Simulation summary

MgY3Ag4 (P4/mmm), Sr substituting for Y (site 3 of 3), 1 in 12; DFT (PBEsol); density of states within about 0.4 eV of the Fermi level 0.732 states/eV per atom
HfPdGe (P63mc, No. 186), In(Ge) center, 1 in 12; r2SCAN+SOC; density of states within about 0.4 eV of the Fermi level 0.179 states/eV per atom
Pt3Al (P4/mbm, No. 127), Rh(Al) center, 1 in 8; HSE06 hybrid DFT; density of states within about 0.4 eV of the Fermi level 0.609 states/eV per atom
TiPtS4 (P-3m1, No. 164), neutral Ti(Pt) center, 36-atom cell; rVV10; density of states within about 0.4 eV of the Fermi level 0.267 states/eV per atom
Ti4AuIn3 (P4/mmm, No. 123), Sn(In) center (site 2 of 2), 1 in 12; r2SCAN meta-GGA; density of states within about 0.4 eV of the Fermi level 0.848 states/eV per atom
Co3PdNi4 (Pmm2, No. 25), Au(Co) center (next to 6 Co, 2 Ni and 4 Pd), 1 in 12; r2SCAN meta-GGA; density of states within about 0.4 eV of the Fermi level 0.940 states/eV per atom; spin polarisation near the Fermi level -70.75 %; net spin moment of the cell 33.92 μB; largest spin moment on one atom 2.055 μB
ScRh2PtB (P4/mmm), neutral Rh-on-Pt antisite, 30-atom cell; r2SCAN meta-GGA; density of states within about 0.4 eV of the Fermi level 0.345 states/eV per atom
Mn2Au4Pd3 (C2/m); HSE03 (remark: not the ground state); density of states within about 0.4 eV of the Fermi level 0.301 states/eV per atom; spin polarisation near the Fermi level -11.98 %; largest spin moment on one atom 4.538 μB
In5N3P2 (R3m), neutral N vacancy (site 1 of 3), 30-atom cell; mBEEF; density of states within about 0.4 eV of the Fermi level 0.145 states/eV per atom
Pd8Au (I4/mmm); r2SCAN meta-GGA; density of states within about 0.4 eV of the Fermi level 1.628 states/eV per atom
Ca2Pt7CuP3 (I-4m2, No. 119), neutral V(Pt) center (site 2 of 4), 26-atom cell; DFT (PBEsol); density of states within about 0.4 eV of the Fermi level 0.458 states/eV per atom
Ca2Zn4AlGe3 (P-4m2, No. 115); HSE06 hybrid DFT; density of states within about 0.4 eV of the Fermi level 0.162 states/eV per atom